DFT results

crystal & symmetry & theory & electron effective mass [electron masses] \\
\hline
GaSeS & Pmna & hybrid DFT (HSE06) & 0.53 \\
K4Mg2SnSi & Amm2 & mBEEF & 0.26 \\